First-principles data

[SevenNet-l3i5 (machine-learned potential)] CrCdGaF6 [P312]: atomic volume = 16.2 Å³/atom
[LDA] wurtzite-kesterite Ag2ZnSnS4: computed E_gap = 0.52 eV
[PBEsol] AgGa2AsSe2 [I-4m2, no. 119]: C44 = 27.91 GPa, VRH Poisson's ratio = 0.331, polycrystalline P-wave velocity = 4.101 km s⁻¹, isotropic aggregate V_S = 2.061 km s⁻¹, Debye temperature from elastic constants = 239.1 K
[optB88-vdW] Ni2PtAg3Bi6 [R-3], -0.5% biaxial strain in the (0001) plane: computed E_gap = 0.00 eV
[mBEEF] Mg3TaPd4 [P4/mmm, no. 123]: near-Fermi-level density of states (DOS, window half-width ≈ 0.2 eV) = 0.418 states/eV per atom
[PET-OMAD-S+D3(BJ) (machine-learned potential)] ordered Al0.8Ga0.2N [Immm, no. 71]: atomic volume = 8.3 Å³/atom
[r2SCAN+rVV10+SOC] Mg2SnPbS2Se2 [Cm, no. 8], -1% uniaxial strain along [001]: strain energy = 0.417 meV per atom, stress along the uniaxial loading direction (positive for tension) = -0.581 GPa
[Hartree-Fock] NbCoCuAl [F-43m, no. 216]: computed E_gap = 3.63 eV
[r2SCAN] Pb2ScNbO6 [P4/mmm, no. 123]: minimum optical phonon frequency ω_min at the Γ point (imaginary modes negative) = -212.9 1/cm
[HSEsol] ordered Cd0.4Hg0.4Zn0.2Se [R3m, no. 160]: atomic volume = 27.0 Å³/atom
[HSE06] WRuAl2 [I4/mmm, no. 139], on the lattice of WRuNi2: computed E_gap = 0.00 eV
[WC] CaInAlGe2 [P3m1, no. 156], on the lattice of SrInAlGe2: near-Fermi-level density of states (DOS, window half-width ≈ 0.2 eV) = 0.125 states/eV per atom
[LDA] HP-Bi2O3 [P31c], +0.8% biaxial strain in the (10-10) plane: computed minimum direct band gap = 1.340 eV; vs expt.: unstrained Bi2O3 (β, tetragonal, P-421c): band gap = 2.58 eV
[HSE06] Al3BP3As [Pmm2, no. 25], +1% biaxial strain in the (001) plane: computed minimum direct band gap = 1.494 eV
[MACE-MPA-0 (machine-learned potential)] RbNa2CuS2 [I4/mmm, no. 139] (remark: without LO-TO splitting): highest Γ-point phonon frequency = 413 1/cm
[HSE06] ordered Ti0.75Hf0.25 [P6_3/mmc, no. 194]: atomic volume = 18.6 Å³/atom